First-principles data

SevenNet-0 (machine-learned potential) predicts that AgAuCu$_2$Co$_2$Sn$_2$ (space group No. 47) (1/1 superlattice) has a shear modulus (VRH average) of 23.94 GPa, a polycrystalline Young's modulus (Hill) of 67.32 GPa, a Poisson's ratio (Voigt–Reuss–Hill average) of 0.406, a polycrystalline longitudinal sound velocity of 3.788 km/s, an aggregate shear-wave velocity V$_S$ of 1.508 km/s and a Debye temperature from elastic wave velocities of 203.9 K.